Computed values

According to r²SCAN+rVV10, a free-standing (-111) film of 6 cation layers cut from monoclinic (P21/c) ZrO2 (bare, doped with 1 Zn for Zr and 1 O vacancy per 44 Å² cell, dopants in the second cation layer) (remark: not checked against measurements) has a Zn incorporation energy (source: wurtzite ZnO, sink: monoclinic ZrO<sub>2</sub>) of 1.625 eV per Zn and a change in vacuum-level offset upon doping (face nearer the dopants minus far face) of -0.02 eV.